| compound | space group | method | result |
|---|---|---|---|
| Pt5In2 | Cccm, no. 66 | DFT-r2SCAN | ΔHf -0.42 eV atom⁻¹ |
| InNb3O9 | P21/m, no. 11 | r2SCAN+rVV10 | theoretical smallest direct gap 3.15 eV |